Simulation summary

PBE gives ZrTi3O8 (P-4m2) (at 4 GPa) a calculated direct gap E$_g$,dir of 2.227 eV.